Computed values

NiSi₂(111)/TiN(111) coincidence interface with Si and Ti terminations respectively, As on a Si site, one solute atom per 0.88 nm², matched at 7:12 surface cells, rotated by 10.9°, TiN strained by -2.8% and -2.8%
functional: DFT (r2SCAN)
remark: not checked against measurements; an idealized interface, with no sites tried inside the TiN; the conductor would break within itself first
E_seg^FS, substitutional solute from bulk NiSi₂ to the NiSi₂ fracture surface (negative = bound): -1.22 eV